Simulation summary

Task: estimate the r2SCAN result for La2Zn3Al5 in P-4m2.
Answer: states at the Fermi level per eV per atom of its element (La 5d) 0.38, states at the Fermi level per eV per atom of its element (La 4f) 0.073, states at the Fermi level per eV per atom of its element (Zn 3d) 0.006 and states at the Fermi level per eV per atom of its element (Al 3p) 0.16

Task: estimate the r2SCAN result for Sc₂MgAg₃ in P-3m1, no. 164.
Answer: states at the Fermi level per eV per atom of its element (Sc 3d) 1.15 and states at the Fermi level per eV per atom of its element (Ag 4d) 0.058

Q: What does r2SCAN+rVV10 give for La₆InBi₂Te₃ in C2/m, no. 12?
A: The states at the Fermi level per eV per atom of its element (La 5d) is 0.48, the states at the Fermi level per eV per atom of its element (La 4f) is 0.079, the states at the Fermi level per eV per atom of its element (In 5s) is 0.002, the states at the Fermi level per eV per atom of its element (In 5p) is 0.51, the states at the Fermi level per eV per atom of its element (Bi 6s) is 0.001 and the states at the Fermi level per eV per atom of its element (Bi 6p) is 0.074.

Q: What does r2SCAN give for Mn₃Ni₃As₂P in P-62m, no. 189?
A: The states at the Fermi level per eV per atom of its element (Mn 3d) is 0.34, the states at the Fermi level per eV per atom of its element (Ni 3d) is 0.43, the states at the Fermi level per eV per atom of its element (As 4s) is 0.026, the states at the Fermi level per eV per atom of its element (As 4p) is 0.21 and the states at the Fermi level per eV per atom of its element (P 3p) is 0.24.